First-principles data

half-Heusler ThNiSn by r2SCAN with spin–orbit coupling (remark: The undoped crystal's own electrons and holes change the coefficient by 10 μV/K or more up to 10¹⁹ per cm³ at 300 K, up to 10²⁰ at 600 K and up to 10²⁰ at 900 K, and the second set's often at heavier doping and lower temperature too. Those values, of which some even have their sign reversed, hang on the gap, and on giving electrons and holes the same relaxation time. HSE06 gives these bands a gap of 0.20 eV) -> intrinsic carrier density at 300 K 1.6e+18 per cm³, intrinsic carrier density at 600 K 2.4e+19 per cm³, intrinsic carrier density at 900 K 8.8e+19 per cm³
Y2Se3 (Fddd) by HSE06 with spin–orbit coupling -> intrinsic carrier density at 900 K 5.3e+14 per cm³
Bi2Te3-type In2Te3 (R-3m) by r2SCAN with spin–orbit coupling (remark: The undoped crystal's own electrons and holes change the coefficient by 10 μV/K or more up to 10²¹ per cm³ at 300 K, up to 10²¹ at 600 K and up to 10²¹ at 900 K, and the second set's often at heavier doping and lower temperature too. Those values hang on the overlap, and on giving electrons and holes the same relaxation time. r2SCAN can close a real gap. HSE06 gives these bands no gap) -> intrinsic carrier density at 300 K 7.6e+20 per cm³, intrinsic carrier density at 600 K 7.9e+20 per cm³, intrinsic carrier density at 900 K 8.5e+20 per cm³
NdPdBi (F-43m) by r2SCAN with spin–orbit coupling (remark: The undoped crystal's own electrons and holes change the coefficient by 10 μV/K or more up to 10¹⁹ per cm³ at 300 K, up to 10¹⁹ at 600 K and up to 10²⁰ at 900 K, and the second set's often at heavier doping and lower temperature too. Those values, of which some even have their sign reversed, hang on the gap, and on giving electrons and holes the same relaxation time. In the DFT code and without spin-orbit coupling, HSE06 gives these bands a gap of 0.35 eV) -> intrinsic carrier density at 300 K 2.4e+18 per cm³, intrinsic carrier density at 600 K 1.9e+19 per cm³, intrinsic carrier density at 900 K 4.9e+19 per cm³
In3AlSb4 (P-43m) by HSE06 with spin–orbit coupling -> intrinsic carrier density at 600 K 1.5e+16 per cm³, intrinsic carrier density at 900 K 2.3e+17 per cm³
YbPo (Fm-3m) by r2SCAN with spin–orbit coupling (remark: The undoped crystal's own electrons and holes change the coefficient by 10 μV/K or more up to 10²¹ per cm³ at 300 K, up to 10²¹ at 600 K and up to 10²¹ at 900 K, and the second set's often at heavier doping and lower temperature too. Those values, of which some even have their sign reversed, hang on the overlap, and on giving electrons and holes the same relaxation time. r2SCAN can close a real gap. HSE06 gives these bands a gap of 0.45 eV; The holes are so heavy that they may hop rather than move in bands, which the calculation assumes) -> intrinsic carrier density at 300 K 5.4e+20 per cm³, intrinsic carrier density at 600 K 1e+21 per cm³, intrinsic carrier density at 900 K 1.6e+21 per cm³
ZrGeTe4 (Cmc21) by r2SCAN with spin–orbit coupling (remark: The undoped crystal's own electrons and holes change the coefficient by 10 μV/K or more up to 10¹⁹ per cm³ at 600 K and up to 10¹⁹ at 900 K, and the second set's often at heavier doping and lower temperature too. Those values, of which some even have their sign reversed, hang on the gap, and on giving electrons and holes the same relaxation time. r2SCAN usually makes a gap too narrow. HSE06 gives these bands a gap of 0.62 eV) -> intrinsic carrier density at 300 K 6.4e+15 per cm³, intrinsic carrier density at 600 K 1e+18 per cm³, intrinsic carrier density at 900 K 8.5e+18 per cm³
BaAg2SiTe2Se2 (C2) by r2SCAN with spin–orbit coupling (remark: The undoped crystal's own electrons and holes change the coefficient by 10 μV/K or more up to 10¹⁸ per cm³ at 600 K and up to 10¹⁹ at 900 K, and the second set's often at heavier doping and lower temperature too. Those values hang on the gap, and on giving electrons and holes the same relaxation time. r2SCAN usually makes a gap too narrow. HSE06 gives these bands a gap of 0.93 eV) -> intrinsic carrier density at 300 K 2.5e+14 per cm³, intrinsic carrier density at 600 K 1.2e+17 per cm³, intrinsic carrier density at 900 K 1.3e+18 per cm³
Y2CdGe2 (P4/mbm) by HSE06 with spin–orbit coupling -> intrinsic carrier density at 300 K 1.2e+21 per cm³, intrinsic carrier density at 600 K 1.2e+21 per cm³, intrinsic carrier density at 900 K 1.3e+21 per cm³
Mg3Cu2Zn2P4 (P-3m1) by r2SCAN with spin–orbit coupling (remark: The undoped crystal's own electrons and holes change the coefficient by 10 μV/K or more up to 10²⁰ per cm³ at 300 K, up to 10²⁰ at 600 K and up to 10²⁰ at 900 K, and the second set's often at heavier doping and lower temperature too. Those values, of which some even have their sign reversed, hang on the overlap, and on giving electrons and holes the same relaxation time. r2SCAN can close a real gap. HSE06 gives these bands a gap of 0.13 eV) -> intrinsic carrier density at 300 K 9.4e+19 per cm³, intrinsic carrier density at 600 K 1.2e+20 per cm³, intrinsic carrier density at 900 K 1.6e+20 per cm³
Zr3N4 (Pnma) by r2SCAN with spin–orbit coupling -> intrinsic carrier density at 900 K 4e+16 per cm³
GaAlTe2 (P-6m2) by r2SCAN with spin–orbit coupling (remark: The undoped crystal's own electrons and holes change the coefficient by 10 μV/K or more up to 10¹⁸ per cm³ at 900 K, and the second set's often at heavier doping and lower temperature too. Those values hang on the gap, and on giving electrons and holes the same relaxation time. r2SCAN usually makes a gap too narrow. HSE06 gives these bands a gap of 1.10 eV) -> intrinsic carrier density at 600 K 2.6e+16 per cm³, intrinsic carrier density at 900 K 5.8e+17 per cm³
CdSnSbAs (I2_12_12_1) by r2SCAN with spin–orbit coupling (remark: The undoped crystal's own electrons and holes change the coefficient by 10 μV/K or more up to 10¹⁹ per cm³ at 300 K, up to 10¹⁹ at 600 K and up to 10²⁰ at 900 K, and the second set's often at heavier doping and lower temperature too. Those values, of which some even have their sign reversed, hang on the gap, and on giving electrons and holes the same relaxation time. r2SCAN usually makes a gap too narrow. HSE06 gives these bands a gap of 0.01 eV) -> intrinsic carrier density at 300 K 1.1e+18 per cm³, intrinsic carrier density at 600 K 4.4e+18 per cm³, intrinsic carrier density at 900 K 1.3e+19 per cm³
HgZnS2 (I-42d) by r2SCAN with spin–orbit coupling (remark: The undoped crystal's own electrons and holes change the coefficient by 10 μV/K or more up to 10¹⁸ per cm³ at 900 K, and the second set's often at heavier doping and lower temperature too. Those values hang on the gap, and on giving electrons and holes the same relaxation time. r2SCAN usually makes a gap too narrow. HSE06 gives these bands a gap of 1.62 eV) -> intrinsic carrier density at 600 K 1.6e+15 per cm³, intrinsic carrier density at 900 K 8e+16 per cm³
Ag2HgSiSe2S2 (Fmm2) by HSE06 with spin–orbit coupling -> intrinsic carrier density at 600 K 7.7e+14 per cm³, intrinsic carrier density at 900 K 5.1e+16 per cm³
IrGa2 (Cmcm) by r2SCAN with spin–orbit coupling (remark: The undoped crystal's own electrons and holes change the coefficient by 10 μV/K or more up to 10²¹ per cm³ at 300 K, up to 10²¹ at 600 K and up to 10²¹ at 900 K, and the second set's often at heavier doping and lower temperature too. Those values hang on the overlap, and on giving electrons and holes the same relaxation time. HSE06 gives these bands no gap) -> intrinsic carrier density at 300 K 6.9e+21 per cm³, intrinsic carrier density at 600 K 6.9e+21 per cm³, intrinsic carrier density at 900 K 6.9e+21 per cm³
TmAuSn (F-43m) by HSE06 -> intrinsic carrier density at 300 K 8.4e+17 per cm³, intrinsic carrier density at 600 K 1.3e+19 per cm³, intrinsic carrier density at 900 K 4.1e+19 per cm³
HgCdSeS (R3m) by HSE06 with spin–orbit coupling -> intrinsic carrier density at 300 K 2.5e+13 per cm³, intrinsic carrier density at 600 K 2.8e+16 per cm³, intrinsic carrier density at 900 K 4.1e+17 per cm³
BaAu2SiSe3S (P1) by r2SCAN with spin–orbit coupling (remark: The undoped crystal's own electrons and holes change the coefficient by 10 μV/K or more up to 10¹⁸ per cm³ at 900 K, and the second set's often at heavier doping and lower temperature too. Those values hang on the gap, and on giving electrons and holes the same relaxation time. r2SCAN usually makes a gap too narrow. HSE06 gives these bands a gap of 1.41 eV) -> intrinsic carrier density at 600 K 1.5e+15 per cm³, intrinsic carrier density at 900 K 6.8e+16 per cm³
Ba4SrTe5 (R-3m) by HSE06 with spin–orbit coupling -> intrinsic carrier density at 900 K 2.8e+14 per cm³
SrPt4As6 (C2/c) by HSE06 with spin–orbit coupling -> intrinsic carrier density at 300 K 9.4e+14 per cm³, intrinsic carrier density at 600 K 3.8e+17 per cm³, intrinsic carrier density at 900 K 4e+18 per cm³
NiGeS3 (C2/m) by r2SCAN with spin–orbit coupling (remark: The undoped crystal's own electrons and holes change the coefficient by 10 μV/K or more up to 10¹⁹ per cm³ at 900 K, and the second set's often at heavier doping and lower temperature too. Those values, of which some even have their sign reversed, hang on the gap, and on giving electrons and holes the same relaxation time. r2SCAN usually makes a gap too narrow) -> intrinsic carrier density at 600 K 2.2e+16 per cm³, intrinsic carrier density at 900 K 1.3e+18 per cm³
ScSiTe3 (P-31m) by HSE06 with spin–orbit coupling -> intrinsic carrier density at 600 K 5.9e+15 per cm³, intrinsic carrier density at 900 K 2.9e+17 per cm³
FeAs4 (C2/m) by r2SCAN with spin–orbit coupling (remark: The undoped crystal's own electrons and holes change the coefficient by 10 μV/K or more up to 10¹⁸ per cm³ at 300 K, up to 10¹⁹ at 600 K and up to 10²⁰ at 900 K, and the second set's often at heavier doping and lower temperature too. Those values hang on the gap, and on giving electrons and holes the same relaxation time. r2SCAN usually makes a gap too narrow. HSE06 gives these bands a gap of 0.66 eV) -> intrinsic carrier density at 300 K 1.6e+17 per cm³, intrinsic carrier density at 600 K 4.4e+18 per cm³, intrinsic carrier density at 900 K 2.4e+19 per cm³
Hg2Cd2ZnTe5 (I-4m2) by r2SCAN with spin–orbit coupling (remark: The undoped crystal's own electrons and holes change the coefficient by 10 μV/K or more up to 10¹⁹ per cm³ at 600 K and up to 10¹⁹ at 900 K, and the second set's often at heavier doping and lower temperature too. Those values, of which some even have their sign reversed, hang on the gap, and on giving electrons and holes the same relaxation time. r2SCAN usually makes a gap too narrow. HSE06 gives these bands a gap of 0.60 eV) -> intrinsic carrier density at 300 K 8.8e+15 per cm³, intrinsic carrier density at 600 K 3.9e+17 per cm³, intrinsic carrier density at 900 K 1.9e+18 per cm³
CdZnSe2 (P-4m2) by HSE06 with spin–orbit coupling -> intrinsic carrier density at 900 K 4.3e+14 per cm³
SrYCuTe2S (Cmcm) by HSE06 with spin–orbit coupling -> intrinsic carrier density at 600 K 1.1e+15 per cm³, intrinsic carrier density at 900 K 6.7e+16 per cm³
Cu2HgSnTe2S2 (Fmm2) by HSE06 with spin–orbit coupling -> intrinsic carrier density at 300 K 3.9e+16 per cm³, intrinsic carrier density at 600 K 1.5e+18 per cm³, intrinsic carrier density at 900 K 7.1e+18 per cm³
La2N2Se (C2/c) by HSE06 with spin–orbit coupling -> intrinsic carrier density at 900 K 7.2e+16 per cm³
Tc2P3 (C2/m) by r2SCAN with spin–orbit coupling (remark: The undoped crystal's own electrons and holes change the coefficient by 10 μV/K or more up to 10²¹ per cm³ at 300 K, up to 10²¹ at 600 K and up to 10²¹ at 900 K, and the second set's often at heavier doping and lower temperature too. Those values hang on the overlap, and on giving electrons and holes the same relaxation time. r2SCAN can close a real gap. HSE06 gives these bands no gap) -> intrinsic carrier density at 300 K 5.1e+21 per cm³, intrinsic carrier density at 600 K 5.1e+21 per cm³, intrinsic carrier density at 900 K 5.2e+21 per cm³
Ge3Te2Se (P3m1) by HSE06 with spin–orbit coupling -> intrinsic carrier density at 300 K 2.3e+14 per cm³, intrinsic carrier density at 600 K 1.7e+17 per cm³, intrinsic carrier density at 900 K 2.2e+18 per cm³
CuRhO2 (P63/mmc) by r2SCAN with spin–orbit coupling (remark: The undoped crystal's own electrons and holes change the coefficient by 10 μV/K or more up to 10¹⁹ per cm³ at 900 K, and the second set's often at heavier doping and lower temperature too. Those values, of which some even have their sign reversed, hang on the gap, and on giving electrons and holes the same relaxation time. r2SCAN usually makes a gap too narrow. HSE06 gives these bands a gap of 2.25 eV) -> intrinsic carrier density at 600 K 3e+16 per cm³, intrinsic carrier density at 900 K 1.4e+18 per cm³